When BaTaO$_{3}$ (Pm-3m) is calculated with r2SCAN, the density of electronic states g(E) within roughly 0.2 eV on either side of the Fermi level is 0.236 states/eV per atom. We ran LDA on CaCrF6 (R-3) and found that its density of electronic states g(E) within roughly 0.2 eV on either side of the Fermi level is 0.945 states/eV per atom, its spin polarization ratio near the Fermi energy is 100 % and its largest on-site spin moment is 1.825 μB.